Simulation summary

When VRuNiSi3 (Pmm2) is calculated with PBEsol, the formation enthalpy is -0.41 eV/atom. When Ag2Zn2AlGaSe6 (P1) is calculated with PBEsol, the calculated Eg (direct) is 0.288 eV.